First-principles data

When NaAl(SO4)2 [R-3] is calculated with DFT-r2SCAN, the electronic permittivity is 2.43, the lowest optical vibration is -26 cm⁻¹ and the highest vibration at Γ, with the longitudinal shift is 1309 cm⁻¹.
When RbBF<sub>4</sub> [F-43m, cubic] is calculated with r²SCAN+rVV10, the lowest optical vibration at Γ is -31 cm⁻¹ and the highest vibration at Γ, with the longitudinal shift is 1147 cm⁻¹.
We ran DFT-r2SCAN on Ra<sub>5</sub>Ge<sub>3</sub> [I4/mcm, tetragonal] and found that its volume is 42 Å³/atom.
When chalcopyrite BeSiP<sub>2</sub> is calculated with at 0 K, r²SCAN, the largest clamped Pockels coefficient r is 0.93 pm/V, the largest clamped n³r is 23.7 pm/V and the clamped n³r over the permittivity along the field in the best direction is 2.41 pm/V.
We ran DD-r²SCANH with spin-orbit coupling on Ag<sub>3</sub>MoO<sub>3</sub>F<sub>3</sub> [R3, rhombohedral] and found that its excess of the least direct gap over the band gap by DD-r2SCANH is 0.29 eV.
We ran Boltzmann transport at a constant relaxation time (r²SCAN's bands fitted to HSE06's, without spin-orbit coupling) on sulvanite-type Cu<sub>3</sub>TaSe<sub>4</sub> (temperature: 300, bands: hse06, doping: 19) and found that its Seebeck coefficient with 10¹⁹ holes per cm³ at 300 K from the bands alone is 384 μV/K, its conductivity mass with 10¹⁹ holes per cm³ at 300 K is 0.78 mₑ, its complexity factor with 10¹⁹ holes per cm³ at 300 K is 4.1, its peak power factor with holes at 300 K for 10 fs is 16.3 μW/(cm K²), its peak power factor with holes at 300 K for 10 fs along the best axis is 16.3 μW/(cm K²) and its ratio of the best axis's peak power factor with holes at 300 K to the worst axis's at that doping is 1.0.
We ran DFT-r2SCAN on NiRhH<sub>2</sub> [P4/nmm, tetragonal] and found that its density is 9.36 g/cm³, its cohesive energy is 3.66 eV/atom and its states at Fermi level is 0.64 per eV per atom.
When TiTa<sub>2</sub>S<sub>6</sub> [P-31m, trigonal] is calculated with vdW-DF-cx, the volume is 19 Å³/atom.
We ran r²SCAN, of the electrons alone, at long wavelengths on Na3PO4 [Cmcm] and found that its birefringence is 0.001 and its refractive index is 1.464. In the lab, Na3PO4 (P-421c) shows a refractive index of 1.493 (at 589 nm, least principal value).
When BaZrS3 [I4/mcm] is calculated with r²SCAN+rVV10, the volume is 25 Å³/atom.
We ran r²SCAN+rVV10 on LiYCSe [P2<sub>1</sub>/c, monoclinic] and found that its density is 4.35 g/cm³, its cohesive energy is 5.32 eV/atom and its states at Fermi level is 0.10 per eV per atom.
When PdPtIn<sub>4</sub> [P4/mmm, tetragonal] is calculated with DFT-r2SCAN, the share of sunlight that a flat surface absorbs is 24 %, the plasmonic quality −ε1/ε2 at 633 nm is 1.69, the reflectance at 633 nm is 76 % and the transmittance of daylight through a film 10 nm thick is 46 %.
We ran DFT-r2SCAN on Pb3Te2I2 [C2/m] and found that its electronic permittivity is 10.80.
We ran at 0 K, r²SCAN on Rb<sub>2</sub>PbGeCl<sub>6</sub> [Pc, monoclinic] and found that its largest clamped Pockels coefficient r is 57.45 pm/V, its largest clamped n³r is 369.2 pm/V and its clamped n³r over the permittivity along the field in the best direction is 21.96 pm/V.
When Ac<sub>2</sub>O<sub>2</sub>(C<sub>4</sub>O<sub>4</sub>) [C2/m, monoclinic] is calculated with r²SCAN+rVV10, the volume is 14 Å³/atom.
When Sm<sub>3</sub>WO<sub>6</sub>(BO<sub>3</sub>) [P6<sub>3</sub>, hexagonal] is calculated with r²SCAN, for one domain at 0 K, the size of the longitudinal piezoelectric coefficient d along c is 1.7 pC/N.
When Zn<sub>4</sub>Te<sub>5</sub> [C2, monoclinic] is calculated with r²SCAN+rVV10, the energy of formation is -0.4 eV/atom.
When beta-ThCl<sub>4</sub> is calculated with r²SCAN+rVV10, the net moment is 0.0 μB/atom.
We ran r²SCAN, of the electrons alone, at long wavelengths on RbTlTiO<sub>3</sub> [Cmcm, orthorhombic] and found that its refractive index is 1.960 and its birefringence is 0.109.
We ran DFT-PBEsol on SrPb<sub>5</sub>Sn<sub>2</sub> [I4/mmm, tetragonal] and found that its theoretical band gap is 0.0 eV.
We ran G0W0 from r²SCAN on Sr(SCN)2 [C2/m] and found that its theoretical excess of the least direct gap over the band gap by G0W0, before the exciton is 0.10 eV.
When Na<sub>2</sub>BaSnS<sub>4</sub> [I-42m, tetragonal] is calculated with DFT-r2SCAN, the largest coupling of a longitudinal thickness vibration is 2.2 % and the largest longitudinal piezoelectric stress coefficient is 0.31 C/m².
We ran DFT-r2SCAN on BaBiO<sub>2</sub>Cl [Cmcm, orthorhombic] and found that its density is 6.22 g/cm³, its energy above competing phases is -58 meV/atom and its cohesive energy is 4.50 eV/atom.
We ran DFT-r2SCAN on InHf<sub>4</sub>N<sub>3</sub> [P6<sub>3</sub>/mmc, hexagonal] and found that its spin polarisation of the current, negative for the minority spin is 0.0 %, its lowest plasma frequency of any direction is 2.87 eV, its highest plasma frequency of any direction is 2.87 eV, its resistivity times mean free path is 28.1 10⁻¹⁶ Ω m², its resistivity times mean free path, along the best axis is 27.8 10⁻¹⁶ Ω m² and its resistivity times mean free path, along the worst axis is 28.7 10⁻¹⁶ Ω m².